DFT results

According to r2SCAN+rVV10, Cr₂O₃(0001) on a MoSe₂(0001) substrate has a work of separation of 0.496 J/m², a shortest distance across of 2.74 Å and an interface dipole of 0.0468 eV.
According to r2SCAN+rVV10, ZnTe(110) on a hexagonal MoTe₂(0001) substrate, coincidence cell 2 has a work of separation of 0.205 J/m², a shortest distance across of 3.74 Å and an interface dipole of -0.0292 eV.
At the r2SCAN+rVV10 level, 1L SnS supported on Ir(100) (remark: the sheet didn't stay whole) shows a unrelaxed work of separation of 2.14 J/m², a spacing of 2.29 Å, a work function of the contact of 5.75 eV and a change of vacuum level on adding the sheet of -1.80 eV.
At the r2SCAN+rVV10 with HSE06 band edges level, InAs(110) grown on MgTiO₃(10-14) shows a valence offset (film less substrate) of 3.58 eV and a conduction offset (film less substrate) of -1.39 eV.